Calculated properties

Within rev-vdW-DF2, CpH adsorbed on Ni-terminated δ-Ni2Si(100) (axes b < a < c) (remark: this method missed its lab check) is found to have an adsorption energy (negative if bound) of -2.15 eV and a formation energy (against CH4(g) and H2(g)) of 3.85 eV. the reaction Ir(C2H5)(CO)3* → Ir(CO)3* + C2H5* on Ir(111) was studied in harmonic transition-state theory on RPBE//rev-vdW-DF2 (remark: a ligand is bound by another atom than usual; the barrier may be far too high, as the path may not begin at the reactant's lowest pose), where its log10 of the forward rate constant in s⁻¹ (200 °C) equals -1.4, its log10 of the forward rate constant in s⁻¹ (300 °C) equals 1.3 and its log10 of the forward rate constant in s⁻¹ (400 °C) equals 3.2. A C atom (in C2H5S; bonded to 2 H, C and S) of the adsorbed product of the step EtSH → SEt* + H* (EtSH dissociates at a bond to H) on clean (0001) surface of ruthenium (coverage = 0.99/nm2) was studied in r2SCAN ΔSCF on r2SCAN+rVV10 geometries (remark: its lab check passed, but had no case like this; the product may have lower forms), where its core-level C 1s binding energy (from the Fermi level, calibrated to one measured line) equals 284.93 eV. Within r2SCAN-D4//ωB97X-D3(BJ), the gas-phase electron-impact dissociative ionization GeHF2Cl + e⁻ → H⁺ + GeF2Cl + 2e⁻ (remark: not checked against measurements) is found to have a thermochemical threshold energy at 0 K of 16.95 eV. Within transition-state theory on optB88-vdW//r2SCAN+rVV10, MoCl5 adsorbed on a full inhibitor layer of acetylacetone (enol) (bound by Hacac + OH* → C5H7O2* + H2O; 3.3 per nm²), less one molecule per cell, on amorphous HfO2 with 6.7 OH/nm² (1.19 nm² slab cell, gas phase at 10 Pa) (remark: not checked against measurements; one patch of a glass that a learned potential made; with estimated vibrations) is found to have a log10 of the equilibrium fractional coverage by the intact molecule, ignoring reactions (400 °C) of -6.3. gaseous Ga(OiPr)2 (name: diisopropoxogallium) was studied in PBE0-D3(BJ)//ωB97X-D3(BJ) (remark: not checked against measurements), where its vertical ionization energy equals 7.70 eV, its adiabatic ionization energy equals 6.81 eV, its vertical electron affinity equals 1.35 eV, its adiabatic electron affinity equals 2.18 eV and its anion vertical detachment energy equals 2.67 eV. Within RPBE on r2SCAN geometries, Al migration by the vacancy mechanism in ZrB2 (P6/mmm) (on Zr's site, paired with a vacancy of Zr, rich limits set by the pure elements or spontaneous vacancies, ignoring other compounds) (remark: the same calculation in r2SCAN missed its lab check; may not be converged with the cell's size; diffusion in real samples may be far faster) is found to have an activation energy of diffusion with equilibrium vacancies (Zr-rich) of 9.74 eV and an activation energy of diffusion with equilibrium vacancies (B-rich) of 6.76 eV. Within r2SCAN-D4//ωB97X-D3(BJ), the gas-phase ligand exchange Pt(CH3)3Cp + AlH3 → PtH(CH3)3 + AlH2Cp (remark: not checked against measurements; a species has a lower, rearranged form) is found to have a reaction enthalpy at 298 K of 69.9 kJ/mol. Within GGA-PBEsol, monoclinic (P21/c) ZrO2 with La on 6.25% of the cation sites, Ti on 3.12% of the cation sites and compensating vacancies on 1.56% of the O sites (stress-free, one quasi-random Zr29La2TiO63 cell) is found to have a mean static permittivity (at fixed strain) of 21.7, a lowest principal static permittivity (at fixed strain) of 18.4, a middle principal static permittivity (at fixed strain) of 22.2 and a highest principal static permittivity (at fixed strain) of 24.3. Within RPBE//r2SCAN+rVV10, the removal of one surface atom as SiF4(g) on Si(100)-(2×1), with one H on each dimer atom, after replacing 5.1 H per nm² by F (1.18 nm² cell) (remark: not checked against measurements; an upper bound) is found to have a removal energy (at the easiest site found, with any ligands taken from the surface) of 3.61 eV. Within r2SCAN+rVV10//rev-vdW-DF2, the reaction C2H2* → CHC* + H* on Si-terminated tetragonal MoSi2(112) (remark: the same calculation in rev-vdW-DF2 missed its lab check) is found to have an activation barrier from the adsorbed reactant of 1.05 eV and an energy of the transition state relative to the gas-phase reactant of -1.54 eV. gaseous Ga(AsH3) (name: (arsine)gallium) was studied in PBE0-D3(BJ)//ωB97X-D3(BJ) (remark: not checked against measurements), where its vertical ionization energy equals 5.54 eV, its adiabatic ionization energy equals 5.45 eV, its vertical electron affinity equals 0.34 eV, its adiabatic electron affinity equals 0.49 eV and its anion vertical detachment energy equals 0.51 eV.